Calculated properties

We ran rev-vdW-DF2 on HCOO adsorbed on Ru(0001) precovered with 1.9 (EtCp) per nm² (1.59 nm² cell) and found that its closest O(ads)–Ru(surf) contact is 2.14 Å, its longest O-C bond length in the adsorbate is 1.27 Å and its intra-adsorbate C–H bond length is 1.11 Å.